{"formula": "Ac2 Co1 O8 Pu1", "sg": "P-1, No. 2", "xc": "r2SCAN+U shifted to the HSE06 gap", "refractive index at long wavelengths": 2.24, "electronic permittivity": 5.01, "refractive index at 589 nm": 2.40, "birefringence at long wavelengths": 0.308, "birefringence at 589 nm": 0.395, "onset of direct absorption at 1 per μm [eV]": 2.50}
{"formula": "Ce1 Cl8 Na2 Sc1", "sg": "P2/m, No. 10", "xc": "r2SCAN+U shifted to the HSE06 gap", "refractive index at long wavelengths": 1.65, "electronic permittivity": 2.74, "refractive index at 589 nm": 1.68, "birefringence at long wavelengths": 0.071, "birefringence at 589 nm": 0.078, "Abbe number": 46}
{"formula": "Ag1 Br4 Cs1 Tl2", "sg": "Cmcm, No. 63", "xc": "r2SCAN+rVV10 shifted to the HSE06 gap", "refractive index at long wavelengths": 1.99, "electronic permittivity": 3.98, "refractive index at 589 nm": 2.07, "birefringence at long wavelengths": 0.003, "birefringence at 589 nm": 0.006, "Abbe number": 17}
{"formula": "Bi1 Ca2 K2 Sb1", "sg": "P4mm, No. 99", "xc": "r2SCAN+rVV10 shifted to the HSE06 gap", "refractive index at long wavelengths": 2.55, "electronic permittivity": 6.50, "refractive index at 589 nm": 3.24, "birefringence at long wavelengths": 0.038, "birefringence at 589 nm": 0.104, "onset of direct absorption at 1 per μm [eV]": 2.01}
{"formula": "Bi4 S7 Sn1", "sg": "Cm, No. 8", "xc": "r2SCAN+rVV10 shifted to the HSE06 gap", "refractive index at long wavelengths": 4.04, "electronic permittivity": 16.3, "refractive index at 589 nm": 4.70, "birefringence at long wavelengths": 0.716, "birefringence at 589 nm": 0.852, "onset of direct absorption at 1 per μm [eV]": 0.83}
{"formula": "As2 Cu3 K1 O10", "sg": "C2/m, No. 12", "xc": "r2SCAN shifted to the HSE06 gap", "refractive index at long wavelengths": 2.24, "electronic permittivity": 5.00, "refractive index at 589 nm": 2.53, "birefringence at long wavelengths": 0.471, "birefringence at 589 nm": 0.725, "onset of direct absorption at 1 per μm [eV]": 2.47}
{"formula": "Cl8 H2 Ir1 Tl1", "sg": "P-1, No. 2", "xc": "r2SCAN+rVV10 shifted to the HSE06 gap", "refractive index at long wavelengths": 2.09, "electronic permittivity": 4.37, "refractive index at 589 nm": 2.33, "birefringence at long wavelengths": 0.461, "birefringence at 589 nm": 0.784, "onset of direct absorption at 1 per μm [eV]": 2.23}
{"formula": "Ba6 Na2 Nb2 O17 P2", "sg": "P-3m1, No. 164", "xc": "r2SCAN shifted to the HSE06 gap", "refractive index at long wavelengths": 1.89, "electronic permittivity": 3.56, "refractive index at 589 nm": 1.92, "birefringence at long wavelengths": 0.009, "birefringence at 589 nm": 0.008, "Abbe number": 38}